Calculated properties

Crystal & Symmetry & System & Method & Remark & Result \\
\hline
CoCrNb2 & P4/mmm, #123 & - & BEEF-vdW & - & density of states N(E) averaged over approximately EF ± 0.4 eV 1.028 states/eV per atom \\
Ru2Si & Pnma, #62 & - & r2SCAN & - & density of states N(E) averaged over approximately EF ± 0.4 eV 0.745 states/eV per atom \\
Au6LuY & Pmm2, #25 & - & HSE06 & - & density of states N(E) averaged over approximately EF ± 0.4 eV 0.312 states/eV per atom; polycrystalline shear modulus in the Voigt-Reuss-Hill approximation 33.59 GPa; modulus of elasticity (Hill average) 91.66 GPa; maximum zone-centre vibrational frequency of the computational cell 165.9 cm^-1; mixing energy relative to YAu3 and LuAu3 in the Pmmn structure 1.414 meV per atom; Poisson's ratio (Voigt–Reuss–Hill average) 0.365 \\
InNb6S8 & P3, #143 & neutral point defect In_S (site 4 of 4), supercell size: 30 atoms & PBEsol & - & density of states N(E) averaged over approximately EF ± 0.4 eV 0.409 states/eV per atom \\
ε-titanium monoxide & - & point defect Ag_Ti (3-fold site), 1 of 18 replaced & PBEsol & - & density of states N(E) averaged over approximately EF ± 0.4 eV 0.279 states/eV per atom \\
CsCl-type nickel monoaluminide & - & point defect Sc_Ni, 1 of 16 replaced & r2SCAN & - & density of states N(E) averaged over approximately EF ± 0.4 eV 0.477 states/eV per atom \\
ordered Ta0.25Nb0.75C & Pm-3m, #221 & point defect W_Ta, 1 of 4 replaced & PBEsol & - & density of states N(E) averaged over approximately EF ± 0.4 eV 0.352 states/eV per atom \\
CoMnO4 & Imma, #74 & - & r2SCAN & doubtful: the average over energy may be far from the value at the Fermi level itself, and can even change the other way & density of states N(E) averaged over approximately EF ± 0.4 eV 0.216 states/eV per atom; spin polarisation in the vicinity of the Fermi level -90.77 % \\
GaCoSc2 & P4/mmm, #123 & - & HSE06 & - & density of states N(E) averaged over approximately EF ± 0.4 eV 0.352 states/eV per atom; spin polarisation in the vicinity of the Fermi level 21.53 %; largest local spin magnetic moment μ_spin 1.781 μB \\
Pt2Si3 & P63/mmc & Ti substituting for Si (4-fold site), 1 in 18 & LDA & - & density of states N(E) averaged over approximately EF ± 0.4 eV 0.313 states/eV per atom \\
MgIrP & P21/c & Rh substituting for Ir, 1 in 8 & r2SCAN+rVV10 & - & density of states N(E) averaged over approximately EF ± 0.4 eV 0.204 states/eV per atom \\
Ti5Se8 & C2/m & neutral Se vacancy (site 1 of 3), 26-atom cell & PBEsol & - & density of states N(E) averaged over approximately EF ± 0.4 eV 0.756 states/eV per atom \\
NbRuSr2O6 & Fm-3m, #225 & point defect Pd_Ru, 1 of 4 replaced & rSCAN & - & density of states N(E) averaged over approximately EF ± 0.4 eV 0.263 states/eV per atom \\
FeSi2 & P4/mmm & Na substituting for Fe, 12.5% Na & vdW-DF-cx & - & density of states N(E) averaged over approximately EF ± 0.4 eV 0.419 states/eV per atom; spin polarisation in the vicinity of the Fermi level 17.62 %; total magnetic moment per cell 1.72 μB; largest local spin magnetic moment μ_spin 0.443 μB \\
NbMnPd14 & P4/mmm & In substituting for Pd (site 1 of 5), 1 in 28 & r2SCAN & - & density of states N(E) averaged over approximately EF ± 0.4 eV 0.856 states/eV per atom; spin polarisation in the vicinity of the Fermi level -5.57 %; total magnetic moment per cell 9.523 μB; largest local spin magnetic moment μ_spin 4.112 μB \\
GaTi4Ge7 & C2, #5 & point defect Al_Ge (site 1 of 5), 1 of 28 replaced & SOGGA & - & density of states N(E) averaged over approximately EF ± 0.4 eV 0.309 states/eV per atom \\
Zr2NiSi3 & Fmmm & neutral Si vacancy (site 2 of 2), 24-atom cell & HSE06 & - & density of states N(E) averaged over approximately EF ± 0.4 eV 0.352 states/eV per atom \\
NbTiY2Si2 & P-4m2, #115 & neutral point defect Ti_Nb, supercell size: 24 atoms & mBEEF & - & density of states N(E) averaged over approximately EF ± 0.4 eV 0.632 states/eV per atom; largest local spin magnetic moment μ_spin 0.901 μB \\
Pd6Ba2SiP & R-3m, #166 & neutral point defect Si_Pd, supercell size: 30 atoms & r2SCAN-L & - & density of states N(E) averaged over approximately EF ± 0.4 eV 0.371 states/eV per atom \\
Au2Ga2Sn & P63/mmc & Al substituting for Ga, 1 in 12 & PBEsol & - & density of states N(E) averaged over approximately EF ± 0.4 eV 0.311 states/eV per atom \\
AlCo2Si2 & P-3m1, #164 & point defect As_Co, 1 of 12 replaced & HSE06 & - & density of states N(E) averaged over approximately EF ± 0.4 eV 0.179 states/eV per atom \\
Y3LaCa3Te8 & R-3m, #166 & neutral point defect V_Ca, supercell size: 30 atoms & HSE06 & - & density of states N(E) averaged over approximately EF ± 0.4 eV 0.241 states/eV per atom \\
cubic perovskite strontium nickelate & - & neutral point defect V_Ni, supercell size: 40 atoms & PBEsol & doubtful & density of states N(E) averaged over approximately EF ± 0.4 eV 0.978 states/eV per atom; spin polarisation in the vicinity of the Fermi level -47.31 %; total magnetic moment per cell 9.055 μB; largest local spin magnetic moment μ_spin 0.461 μB \\
Sn3Ge3Si & Cm, #8 & neutral point defect V_Sn (site 4 of 6), supercell size: 42 atoms & optB88-vdW & doubtful & density of states N(E) averaged over approximately EF ± 0.4 eV 0.193 states/eV per atom \\